- (100)-oriented Ir1 Rh3 surface in I4/mmm, 5.7 Å film: r2SCAN E_surf 2.76 J/m²